| compound | case | method | remark | result |
|---|---|---|---|---|
| amorphous SiO2 with 4.1 F atoms/nm² | C atom (in C4H8O; bonded to 2 H and 2 C; one of 2 alike) of reacted butanal (inserted into a surface Si-O bond), coverage 0.69 per nm² | PBEsol ΔSCF on r2SCAN+rVV10 geometries | not checked against measurements; one small patch, and a learned potential made the glass; the surface is metastable, as it has a lower form; other products may be lower | core-level C 1s binding-energy shift (relative to C bonded to 2 H and 2 C in gaseous butanal, 1.50 and 1.52 Å from its heavy neighbours) -0.82 eV |
| Mo(110), with half a layer of O in threefold hollows (2×1) | C atom (bonded to H and 2 C; one of 4 alike) of intact adsorbed benzotriazole, coverage 0.89 per nm² | r2SCAN ΔSCF on r2SCAN+rVV10 geometries | not checked against measurements | core-level C 1s binding-energy shift (relative to C bonded to H and 2 C in gaseous benzotriazole, 1.38 and 1.40 Å from its heavy neighbours, after adding the adsorbate-free surface's work function) -1.23 eV; initial-state part of the C 1s shift (relative to C bonded to H and 2 C in gaseous benzotriazole, 1.38 and 1.40 Å from its heavy neighbours, after adding the adsorbate-free surface's work function) 1.29 eV; final-state (screening) part of the C 1s shift (relative to C bonded to H and 2 C in gaseous benzotriazole, 1.38 and 1.40 Å from its heavy neighbours, after adding the adsorbate-free surface's work function) -2.52 eV |
| Ru(0001) with a quarter monolayer of atomic oxygen adsorbed at hcp hollows in a (2×2) arrangement | C atom (bonded to 3 H and N; one of 10 alike) of intact adsorbed Ta(NMe2)5, coverage 0.99 per nm² | RPBE ΔSCF on r2SCAN+rVV10 geometries | not checked against measurements; the hole is probably overscreened in this small cell | shift in carbon 1s binding energy from that of carbon bonded to 3 H and N in gaseous pentakis(dimethylamino)tantalum, after addition of the adsorbate-free surface's work function 0.12 eV |
| bare monoclinic HfO2(-111) | C atom (bonded to 2 H, C and Al, and to Hf of the surface) of intact adsorbed AlEt3, coverage 0.76 per nm² | HSE06 ΔSCF on r2SCAN+rVV10 geometries | not checked against measurements | C 1s binding energy shift relative to C bonded to 2 H, C and Al in gas-phase triethylaluminum -0.61 eV |